Computed values

DFT-PBEsol gives Rb2ZnGeSe4 (P42/mcm) (remark: doubtful) an orientationally averaged effective hole mass (harmonic average) of 0.675 m_e. DFT-PBEsol predicts that tetragonal CuAlCo2 (P4mm) (remark: without LO-TO splitting) has a highest-frequency Γ mode without LO–TO splitting of 330 1/cm.